{"compound": "the transition state in the aqueous cleavage of the Ge-H bond of GeH2(SiH3)-H (a cluster model of SiGe) by F⁻", "system": "3 further explicit waters, etchant at 1 mol/L, direct path with no adduct; at this point: Ge-F forms, Ge-O forms, Ge-H breaks and H transfer", "method": "ωB97M-V/SMD//B3LYP-D4", "WBI(Ge–H_leaving)": 0.20, "IAO charge on the central Ge atom [e]": 0.62, "leaving H atom charge (IAO) [e]": -0.24}
{"compound": "SiH₃ adsorbate on the Si termination of TaSi₂(101̄2) with an existing CH₃ adlayer (7.9 CH₃ nm⁻²)", "system": "slab cell with a surface area of 1.53 nm²", "method": "RPBE//rev-vdW-DF2", "remark": "the same calculation in rev-vdW-DF2 missed its lab check on clean surfaces; the surface itself rearranges; the layer has a lower arrangement that the search missed", "ΔE_f [SiH₄(g)/H₂(g) reference] [eV]": 0.31, "ΔΔE_ads vs. clean surface (positive = weaker binding) [eV]": 0.68}
{"compound": "α-Al2O3", "space_group": "R-3c", "system": "C on O's site next to La on Al's site, charge -1, spin 1/2, about C1 symmetry, nucleus: Al with 5 O at 1.84 to 2.07 Å and 1 C at 1.91 Å, 1.91 Å from the atom with the most spin", "method": "DD-PBE0 on HSE06 geometries", "quadrupole coupling constant C_Q(²⁷Al) [MHz]": -14.5, "spin-up minus spin-down electron count in the atom's Voronoi cell [electrons]": 0.010}
{"compound": "reaction Mo(PhEt)2* → Mo(PhEt)* + PhEt* on Mo(110)", "system": "PhEt: ethylbenzene", "method": "harmonic transition-state theory on rev-vdW-DF2", "remark": "this method missed its lab check on barriers; an adsorbate's ring lies on the surface, and has nearly left its metal; the path may rise further; only an estimate, as no saddle converged", "log10(k_rev/s⁻¹) at 300 °C, per site at unit coverages": -26.6}
{"compound": "H₃O⁺-promoted hydrolysis in water of the Al-O bond in Al(OH)₂(H₂O)-OSi(OH)₃, a cluster model of aluminum silicate", "system": "hydrolytic pathway, 1 M etchant, 3 added explicit waters", "method": "LC-ωPBE-D3(BJ)/SMD//B3LYP-D4", "remark": "this method missed its lab check; the change with temperature is unreliable; the metal has fewer neighbors than in many solids, so may react far more easily than its film; the metal may hold too few waters; ωB97M-V's barriers on metals are below measured ones; forms with a further bridge, which can be much lower, were left out", "log10 of the Eyring rate constant per bond (s⁻¹) at 80 °C and 1 M etchant": 6.4}
{"compound": "β-Si₃N₄(0001) surface terminated with 6.0 NH₂ and 6.0 NH per nm²", "system": "band of the Hf-N stretch of NH2 bonded to Hf (the lower in wavenumber of 2 such; one mode per cell) at the reacting site before the step N-HfCl(NH2)2* + NH3 → N-Hf(NH2)3* + HCl (earlier: HfCl4 binds at N-H and loses Cl as HCl, then NH3 replaces the grafted group's Cl with NH2, releasing HCl (twice)), 1.5 nm² per periodic cell", "method": "rev-vdW-DF2", "remark": "such values missed their lab check in r2SCAN+rVV10; less sure, as it couples to atoms that were held", "harmonic frequency [1/cm]": 471}
{"compound": "H interstitial in amorphous In-Sn-Zn-O (In:Sn:Zn = 4:1:1)", "method": "DD-PBE0", "remark": "a learned potential made the glass; not checked against measurements", "site-to-site standard deviation of the charge transition level ε(+1/-1) with the -1 state restricted to the hydride [eV]": 0.20}
{"compound": "C on O's site with added H near the interface of amorphous Al2O3 on amorphous InGaZnO4", "system": "0.1 Å into the amorphous InGaZnO4 from interface 2", "method": "HISS", "remark": "one site in one model; the passivant doesn't stay bonded at the defect; its depth differs with its charge; not checked against measurements", "energy gain on capture of a free H atom (positive if bound) without change of the charge state +1 [eV]": 3.59}
{"compound": "Ga1 N1", "system": "Sc substitutional on Ga next to a Mn substitutional on Ga, charge -1, spin 5/2, about Cs symmetry, nucleus: Mn with 4 N at 2.06 to 2.08 Å, part of the defect and with the most spin", "method": "DD-PBE0 on HSE06 geometries", "remark": "transition-metal guests' couplings missed their lab check; the orbital term is left out, and may be large", "A_iso(⁵⁵Mn) [MHz]": -103, "A_aniso(⁵⁵Mn) (A∥ = A_iso + 2A_aniso) [MHz]": -0.42}
{"compound": "CO-precovered Rh(211) (9.4 CO per nm²) with adsorbed CH₂OH", "system": "slab cell with a surface area of 1.07 nm²", "method": "rev-vdW-DF2", "shortest C-Rh distance (adsorbate C, surface Rh) [angstrom]": 2.15, "shortest O-Rh distance (adsorbate O, surface Rh) [angstrom]": 2.17, "length of the longest C-H bond within the adsorbed species [angstrom]": 1.10, "C–O bond distance in the adsorbate [angstrom]": 1.43, "O–H bond distance in the adsorbate [angstrom]": 0.99}
{"compound": "β-ZrF4(100)", "system": "ligand transfer F* + AlCl(CH3)2 → CH3* + AlFCl(CH3), which hands CH3 to a top Zr atom (originally bonded to 6 F; already with 1 CH3 in place of as many F), 1.54 nm² cell", "method": "ωB97M-V//r2SCAN+rVV10", "remark": "r2SCAN+rVV10 missed its lab check on barriers; a barrierless path may exist; a higher saddle may lie on the way; a lower path may exist; the barrier may be largely the molecule's release from another site", "activation energy from the adsorbed state [eV]": 1.07, "saddle-point energy relative to the separated reactants [eV]": -0.67, "activation energy of the reverse reaction, measured from the adsorbed products [eV]": 0.22}
{"compound": "amorphous In-Ga-O with In:Ga = 2:1", "system": "O atom (bonded to 2 In and 1 Ga; 3.36 Å from the defect) at an O vacancy with one H 4.1 Å away (charge -1; as H on metal; the missing O was bonded to 1 In and 2 Ga; the metals nearest to the vacant site are In at 1.6 Å, In at 1.6 Å, In at 2.9 Å, In at 3.2 Å and Ga at 3.5 Å)", "method": "r²SCAN", "remark": "not checked against measurements; a learned potential made the glass; metals trap two of the electrons, and in HSE06 such forms are almost never as stable as charge +1; without the cell's charged background, about 0.2 eV higher per unit of positive charge; with the core hole its sign may differ", "initial-state ΔBE(O 1s) vs. the O mean in the defect-free film [eV]": 0.32, "initial-state contribution to the O 1s binding energy shift, referenced to the same atom with no defect present [eV]": 0.05}